| Crystal | Space group | System | Theory | Remark | Result | expt. |
|---|---|---|---|---|---|---|
| Zr12Si4O31F | Cm | - | DFT-r2SCAN | - | lattice parameter a 22.01 Å; cell length b 7.092 Å; lattice constant c 6.993 Å | - |
| PtSnTi2Se8 | C2/m | two-dimensional structure, 2L | r2SCAN+D3(BJ) | - | VBM depth below vacuum 5.77 eV | - |
| PtRu3GeSi3(110) surface | P4mm | 10.6 Å slab | DFT-PBEsol | - | work function 4.89 eV | - |
| Cd4ZnS5 | Imm2 | - | DFT-HSE06 | - | calculated smallest direct gap 2.261 eV | - |
| InNaGe2O6 pyroxene | - | neutral Ge vacancy, 40-site supercell, all Δμ = 0 relative to the elemental phases | PBEsol+D3(BJ) | doubtful: it includes the strain energy of another functional's geometry | E_form 8.38 eV | - |
| SnIrSc | P4/nmm | Zr substitutional on Sc, 1 of 8 replaced | DFT-PBEsol | doubtful: the average over energy may be far from the value at the Fermi level itself, and can even change the other way | near-Fermi-level density of states (DOS, window half-width ≈ 0.4 eV) 0.430 states/eV per atom | - |
| Pd8Mo(110) surface | I4/mmm | 17.4 Å slab | DFT-r2SCAN | - | work function 4.79 eV | - |
| half-Heusler IrTaGe | - | Ru substitutional on Ir, 1 of 8 replaced | DFT-r2SCAN | - | ΔE_sub 1.46 eV | - |
| Nb3MoRu | Cmcm | (001) surface, 9.0 Å film | DFT-HSE06 | - | work function 4.46 eV | - |
| Bi2S3O12 | C2/c | - | DFT-r2SCAN | - | heat of formation -1.48 eV/atom | Bi2S3O12 (phase not stated): formation enthalpy -607.1 kcal/mol (298 K) |
| Ir3La8Te4Se | R-3m | neutral La interstitial, 32-site supercell, all Δμ = 0 relative to the elemental phases | PET-OMat-S (machine-learned potential) | - | E_form 2.64 eV | - |
| Hg4MgSeTe4 | Imm2 | neutral Hg vacancy (site 4 of 4), 30-site supercell, all Δμ = 0 relative to the elemental phases | r2SCAN+D3(BJ)-ATM | - | E_form 1.91 eV | - |
| Ru7NiSi12 | C222 | - | DFT-PBEsol | - | volume per atom 13.5 A^3/atom | - |
| WHf2Si2 | P4/mbm | - | HISS | - | calculated energy gap 0.00 eV | - |
| SrBaSi | F-43m | neutral Sr vacancy, 24-site supercell | DFT-PBEsol | doubtful: the moment doesn't fit the electron count, so bands are partly filled on this k-mesh | calculated highest occupied to lowest unoccupied eigenvalue gap 0.000 eV | - |
| TiAg2BaF8 | P2/m | - | DFT-HSE06 | - | lattice parameter a 4.598 Å; cell length b 7.610 Å; lattice constant c 5.720 Å | - |
| MoZr2B6(10-10) surface | P6/mmm | 4.6 Å slab | DFT-HSE06 | - | calculated energy gap 0.00 eV | - |
| Ga3AlSb4 | P-4m2 | neutral F interstitial, 32-atom cell, from the pure elements | N12 | doubtful: it includes the strain energy of another functional's geometry | E_form -2.48 eV | - |
| A15 IrV3 | - | Pb substitutional on vanadium, 1 of 24 replaced | DFT-r2SCAN | - | near-Fermi-level density of states (DOS, window half-width ≈ 0.4 eV) 0.739 states/eV per atom | - |
| Al2Co3Mo3(10-10) surface | R32 | 6.0 Å slab | r2SCAN+rVV10 | - | work function 4.62 eV | - |
| InMg7 | C2/m | Zn substitutional on In, 1 of 4 replaced | DFT-PBEsol | - | ΔE_sub 0.48 eV | - |
| Ga2In3P2As3(010) surface | Cm | 4.1 Å slab | HISS | - | conduction band minimum below the vacuum level 3.41 eV | - |
| Pt8Ti | - | (100) surface slab, approximately 8 Å thick, with Ni on the outermost Pt sites | DFT-PBEsol | - | mean NN distance 2.511 Å; geometric thickness (center to center of the outermost atoms) 6.399 Å; dNN between a substituted site and the rest of the film 2.454 Å | - |
| NiPt4 | I4/m | - | HISS | - | largest local magnetic moment (spin contribution) 1.495 μ_B | - |
| ordered Cd0.4Zn0.6S(010) surface | Cm | 5.8 Å slab | DFT-PBEsol | - | surface energy γ 0.50 J/m^2 | - |
| Zr2N | P-3m1 | - | OFR2 | - | near-Fermi-level density of states (DOS, window half-width ≈ 0.4 eV) 0.771 states/eV per atom | - |
| Bi3SbSeTe5 | Cm | neutral Bi vacancy (site 1 of 3), 30-site supercell | r2SCAN+D3(BJ) | doubtful | total spin magnetic moment of the cell 0.336 μ_B; largest local magnetic moment (spin contribution) 0.090 μ_B | - |
| Sn2In6AgAu7 | Pmm2 | - | DFT-PBEsol | - | near-Fermi-level density of states (DOS, window half-width ≈ 0.4 eV) 0.327 states/eV per atom | - |
| Ag3Cu7 | P4/mmm | - | DFT (LDA) | - | near-Fermi-level density of states (DOS, window half-width ≈ 0.2 eV) 0.310 states/eV per atom | - |
| In3AlGaBP6 | Cm | - | PET-MAD-S 1.6+D3(BJ) (machine-learned potential) | - | incompressibility 81 GPa | - |
| AlTiSr2O6 | Fm-3m | - | MS1 | - | near-Fermi-level density of states (DOS, window half-width ≈ 0.4 eV) 0.443 states/eV per atom | - |
| β-RbCO2 | - | neutral O vacancy (site 1 of 2), 32-site supercell, all Δμ = 0 relative to the elemental phases | DFT-HSE06 | - | E_form 5.21 eV | - |